orthorhombic Ba$_2$PtSn (Cmcm) by r2SCAN → formation energy -0.8 eV per atom
monoclinic Y$_2$C$_3$Sb (P2$_1$/c) by r2SCAN+rVV10 → formation energy -0.6 eV per atom
monoclinic Sr$_4$CaSi$_2$ (C2/m) by r2SCAN → formation energy -0.4 eV per atom
monoclinic TaBF$_8$ (P2$_1$) by r2SCAN+rVV10 → formation energy -3.3 eV per atom
monoclinic zirconium(IV) carbonate (P2$_1$/c) by r2SCAN+rVV10 → formation energy -2.2 eV per atom
monoclinic Pt$_3$GeSe$_5$ (P2$_1$/m) by r2SCAN+rVV10 → formation energy -0.4 eV per atom
monoclinic Fe$_3$O$_2$F$_5$ (Cc) by r2SCAN+U → formation energy -2.3 eV per atom
trigonal Ti$_2$Ni$_3$Bi$_3$ (P3m1) by r2SCAN+rVV10 → formation energy -0.1 eV per atom
MgTa2O4 (Pnnm), no spin by r2SCAN → formation energy -2.7 eV per atom
trigonal CuAl$_2$SiTe$_6$ (P3) by r2SCAN+rVV10 → formation energy -0.2 eV per atom
orthorhombic ZrSnGe (Cmcm) by r2SCAN → formation energy -0.5 eV per atom
orthorhombic ErFe3N4 (Pnma), spin-unpolarized by r2SCAN → formation energy -0.3 eV per atom
rhombohedral ZnBe$_5$N$_4$ (R3m) by r2SCAN → formation energy -1.0 eV per atom
monoclinic Hg$_3$Bi$_2$P$_4$ (Cm) by r2SCAN+rVV10 → formation energy 0.0 eV per atom
trigonal NdBiPtO$_6$ (P321), spin-restricted by r2SCAN+rVV10 → formation energy -1.7 eV per atom
monoclinic RuAl$_2$Sn$_4$ (C2) by r2SCAN → formation energy -0.2 eV per atom
orthorhombic TiCO$_3$ (Cmmm) by r2SCAN+U+rVV10 → formation energy -2.1 eV per atom
LiTi(HF2)F4 (P-1) by HSEsol → formation energy -3.0 eV per atom
hexagonal LiBaBi (P6$_3$/mmc) by r2SCAN+rVV10 → formation energy -1.0 eV per atom
monoclinic Sc$_4$CS$_4$ (C2/m) by r2SCAN → formation energy -1.9 eV per atom
triclinic V$_3$Fe$_3$Sn$_4$ (P1) by r2SCAN → formation energy 0.0 eV per atom
tetragonal SrFe$_4$C$_3$ (P4/mmm) by PBEsol → formation energy 0.0 eV per atom
cubic Fe$_4$CoPd$_3$ (Im$\bar{3}$m) by r2SCAN → formation energy 0.0 eV per atom
RaAg2Au4 (Pnma) by r2SCAN → formation energy -0.3 eV per atom
orthorhombic Hf$_5$Nb$_3$ (Pmma) by PBEsol → formation energy 0.0 eV per atom
triclinic Lu$_2$HgSiO$_6$ (P$\bar{1}$) by r2SCAN+rVV10 → formation energy -3.0 eV per atom
hexagonal ZrCoPd$_2$ (P6$_3$/mcm) by r2SCAN → formation energy -0.5 eV per atom
orthorhombic V$_2$ZnSn$_2$ (Pcc2) by r2SCAN → formation energy 0.0 eV per atom
orthorhombic CuMn$_3$O$_4$ (Cmmm) by r2SCAN+U → formation energy -1.7 eV per atom
InTiIrO5 (P-1) by r2SCAN+U → formation energy -2.0 eV per atom
trigonal Zr$_3$BN$_5$ (P3) by r2SCAN → formation energy -1.5 eV per atom
orthorhombic GaTaO$_2$ (Cmcm) by r2SCAN → formation energy -2.0 eV per atom